Computed values

amorphous SiO2 with a methylated surface, used as a model of SiOCH, having 2.8 Si-CH3 and 1.4 OH per square nanometer, reaction O-H* + Ru(cymene)(chd) → O-Ru(cymene)(chd·H)* (Ru(cymene)(chd) = (1,3-cyclohexadiene)(p-cymene)ruthenium) at a full inhibitor layer of (dimethylamino)trimethylsilane (bound by SiMe3(NMe2) + H* → SiC3H9* + C2H7N; 0.7 per nm²), 1.45 nm² surface unit cell, gas-phase pressure of 10 Pa by transition-state theory on optB88-vdW//r²SCAN+rVV10 (remark: not checked against measurements; from a constrained structure, not a true saddle; one patch of a glass that a learned potential made; the product can fall back, so it assumes a further step that takes 1 s; the slab may have a lower form; with estimated vibrations) => log10(net TOF / s⁻¹) at 150 °C, without competing reactions -9.7, log10(net TOF / s⁻¹) at 250 °C, without competing reactions -9.5, log10(net TOF / s⁻¹) at 350 °C, without competing reactions -10.5
amorphous Si3N4 with 4.3×10¹⁴ cm⁻² NH2 and 4.3×10¹⁴ cm⁻² NH, reaction NH2* + APTES → C9H22NO3Si* + NH3 (APTES = (3-aminopropyl)triethoxysilane), 1.16 nm² surface unit cell, gas-phase pressure of 10 Pa by transition-state theory on rev-vdW-DF2//r²SCAN+rVV10 (remark: this method missed its lab check on sticking probabilities; crowded by its periodic images; its edge-sharing tetrahedra may be unusually reactive; one patch of a glass that a learned potential made; the slab has a lower form; with estimated vibrations) => log10(net TOF / s⁻¹) at 150 °C, without competing reactions -7.2, log10(net TOF / s⁻¹) at 250 °C, without competing reactions -6.4, log10(net TOF / s⁻¹) at 350 °C, without competing reactions -5.8, log10(net TOF / s⁻¹) at 450 °C, without competing reactions -5.4